DFT results

vacuum-separated Hf0.5Zr0.5O2 (010) slab containing 6 cation planes and constructed from the non-centrosymmetric orthorhombic structure (space group Pca2_1), polarized along c, alternating planes of hafnium and zirconium, 1 oxygen per 27 Å² of each face exchanged one-to-one for NH by r2SCAN+rVV10 (remark: the same calculation in HSE06 missed its lab check; sensitive to the arrangement of H; the k-mesh can miss a band edge) → ionisation energy from the bulk band edge (face with the higher vacuum level) 6.90 eV, ionization energy (IE) from the bulk VBM to the lower of the two faces' vacuum levels 6.86 eV
vacuum-separated HfO2 (101) slab containing 4 cation planes and constructed from the non-centrosymmetric orthorhombic structure (space group Pca2_1), 1 O²⁻ relocated to the positive face from the negative face for every 73 Å², 1 by 2 surface cell, polar direction parallel to c by one-shot HSE06 on r2SCAN+rVV10 orbitals and geometries (remark: not checked against measurements; it may have no barrier to the lower form; only metastable; the k-mesh can miss a band edge) → ionization energy at the positive polar face 6.93 eV, E_vac − E_VBM at the negative polar surface 6.95 eV, electron affinity (positive polarization face) 2.52 eV, depth of the conduction band minimum below the vacuum level of the negative polar face 2.54 eV, computed bandgap (counting any surface states) 4.4 eV
a free-standing (010) film of 6 cation layers cut from polar orthorhombic (Pca21) ZrO2, polar axis c, with 2 × (O added as a peroxide) on each face per 27 Å² cell by one-shot HSE06 on r2SCAN+rVV10 orbitals and geometries (remark: this method missed its lab check; the k-mesh can miss a band edge) → IP (bulk VBM, average of both sides) 10.06 eV
unsupported (110) nanosheet of 10 cation layers taken from cubic rock-salt MgO (Fm-3m), 2×2 slab, coverage of 7 H2O per 50 Å² on each face by one-shot HSE06 on r2SCAN+rVV10 orbitals and geometries (remark: not checked against measurements; some molecules are loosely bound and turn easily; sensitive to the arrangement of H; the k-mesh can miss a band edge) → two-surface average ionization energy (IE) 7.87 eV, mean of the top- and bottom-surface EAs 1.33 eV, computed bandgap (counting any surface states) 6.5 eV
a free-standing (11-20) film of 6 cation layers cut from α (corundum, R-3c) Ga2O3, indexed on a 5.0 × 5.0 × 13.4 Å cell, with 2 H2O taken up on each face per 39 Å² cell by r2SCAN+rVV10 (remark: the same calculation in HSE06 missed its lab check; sensitive to the arrangement of H; the k-mesh can miss a band edge) → IP (bulk VBM, average of both sides) 6.58 eV
free-standing (11-20) film of 4 cation layers cut from hexagonal (P-3m1) La2O3, 3.9 x 3.9 x 6.1 Å reference cell for hkl, uncovered surfaces by one-shot HSE06 on r2SCAN+rVV10 orbitals and geometries (remark: not checked against measurements; the k-mesh can miss a band edge) → two-surface average ionization energy (IE) 4.86 eV, mean of the top- and bottom-surface EAs 0.90 eV, computed bandgap (counting any surface states) 4.0 eV
unsupported 4-cation-layer slab model of the rutile (P42/mnm) TiO2 (110) surface, 2×1 slab, coverage of 4 HF per 38 Å² on each face by one-shot HSE06 on r2SCAN+rVV10 orbitals and geometries (remark: not checked against measurements; some molecules are loosely bound and turn easily; sensitive to the arrangement of H; the k-mesh can miss a band edge) → two-surface average ionization energy (IE) 9.08 eV
5-cation-layer free-standing (0001) slab of hexagonal wurtzite ZnO (P63mc), bare, faces named by its polarization as cut by one-shot HSE06 on r2SCAN+rVV10 orbitals and geometries (remark: not checked against measurements; the film left that phase as it relaxed, and what it became depends on the search; the k-mesh can miss a band edge) → ionization energy at the positive polar face 6.44 eV, E_vac − E_VBM at the negative polar surface 6.46 eV, electron affinity (positive polarization face) 3.39 eV, depth of the conduction band minimum below the vacuum level of the negative polar face 3.41 eV, computed bandgap (counting any surface states) 3.0 eV
a free-standing (111) film of 4 cation layers cut from cubic (fluorite, Fm-3m) CeO2, bare by one-shot HSE06 on r2SCAN+rVV10 orbitals and geometries (remark: this method missed its lab check; the k-mesh can miss a band edge) → IP (bulk VBM, average of both sides) 7.21 eV
6-cation-layer free-standing (10-10) slab of hexagonal wurtzite GaN (P63mc), 2×1 slab, coverage of 1 NH3 per 33 Å² on each face by r2SCAN+rVV10 (remark: not checked against measurements; sensitive to the arrangement of H; the k-mesh can miss a band edge) → two-surface average ionization energy (IE) 5.39 eV, mean of the top- and bottom-surface EAs 3.08 eV, computed bandgap (counting any surface states) 2.3 eV
10-cation-layer free-standing (0001) slab of hexagonal wurtzite AlN (P63mc), 2×2 cell (33 Å²), adsorbed ion pairs at 3 per cell, F⁻ on the positive face, H⁺ on the negative face by one-shot HSE06 on r2SCAN+rVV10 orbitals and geometries (remark: this method missed its lab check; sensitive to the arrangement of H; the k-mesh can miss a band edge) → bulk-referenced ionization potential of the positively polarized surface 10.77 eV, ionization energy (IE) from the bulk VBM at the face with negative polarization charge 4.25 eV
unsupported 10-cation-layer slab model of the rutile (P42/mnm) SnO2 (001) surface, uncovered surfaces by r2SCAN+rVV10 (remark: not checked against measurements; the k-mesh can miss a band edge) → two-surface average ionization energy (IE) 6.67 eV, mean of the top- and bottom-surface EAs 5.48 eV, computed bandgap (counting any surface states) 1.2 eV